Computed values

compound	symmetry	system	method	remark	result
Si2AsP	-	ultrathin sheet, biaxially strained in plane by +4%	PET-OMAD-S (machine-learned potential)	-	energy relative to the unstrained cell 27.53 meV/atom; mean in-plane stress, positive in tension 3.313 N/m
SC16 GaAs	-	(111)-plane biaxial strain: +3%	DFT (LDA)	-	energy relative to the unstrained cell 16.38 meV/atom; mean in-plane stress, positive in tension 4.115 GPa
Hf2NbTi3C6	C2/m, No. 12	(001)-plane biaxial strain: -1.2%	MACE-MPA-0 (machine-learned potential)	-	energy relative to the unstrained cell 6.393 meV/atom; mean in-plane stress, positive in tension -7.775 GPa
TaNbC2	P-6m2, No. 187	(10-10)-plane biaxial strain: +1.5%	DFT-r2SCAN	doubtful: it includes the strain energy of another functional's geometry	energy relative to the unstrained cell 3.011 meV/atom